Computed values

- HfScTe4 in No. 10, Nb_Hf center, substitution level 1/4: rVV10 substitution energy E_sub 1.16 eV
- Pd8CdTe6 in No. 1, pair in the far arrangement: GGA-PBEsol DOS within ~0.4 eV of EF 0.483 states/eV per atom
- UKF6(11-20) surface in No. 148, 11.5 Å thick layer: LDA+U maximum local spin moment 0.834 Bohr magnetons
- BiSrLi in No. 129: PET-MAD-S 1.6 (machine-learned potential) elastic modulus C44 31.51 GPa, ν (Hill average) 0.156, polycrystalline longitudinal sound velocity 3.281 km s⁻¹, aggregate shear-wave velocity VS 2.094 km s⁻¹, Debye temperature ΘD from the average sound velocity 222.1 K
- CaBa3(110) surface in No. 123, 16.9 Å thick layer: r2SCAN+SOC work function 2.44 eV
- IrMnCrSi, (110) film, thickness ~8 Å, V replacing the outermost Cr atoms: PBEsol+DMFT maximum long-time d-shell magnetic moment in the paramagnetic phase 3.267 Bohr magnetons, largest unscreened (instantaneous) d-shell local moment 3.491 Bohr magnetons
- Y5Ge3 in No. 193, Sc_Y center (8-fold site), substitution level 1/20: r²SCAN substitution energy E_sub 0.09 eV
- SnGeSeTe(010) surface in No. 160, 8.3 Å thick layer: GGA-PBEsol E_vac − E_CBM 4.10 eV
- CdMg2CaTe2Se2 in No. 139: DFT-LDA Debye temperature ΘD from the average sound velocity 286.4 K
- HgCs2F5 in No. 123, Al_Hg center, substitution level 1/4: GGA-PBEsol DOS within ~0.4 eV of EF 0.319 states/eV per atom
- Ti4MoN4 in I4/m: GGA-PBEsol DOS within ~0.2 eV of EF 0.318 states/eV per atom
- Sn2AuPtSr(100) surface in No. 129, 7.0 Å thick layer: GGA-PBEsol (remark: doubtful) DOS within ~0.2 eV of EF 0.540 states/eV per atom
- CaLa2Pt2 in P4/mbm: GGA-PBEsol compression modulus 74 GPa
- Sc6RuIr4 in Immm: r²SCAN compression modulus 144 GPa
- Mo3W2Se10 in No. 8: PET-OMAD-S+D3(BJ) (machine-learned potential) compression modulus 72 GPa
- Al3CuCo(11-20) surface in No. 160, 6.8 Å thick layer: HSE (remark: doubtful) work function 4.22 eV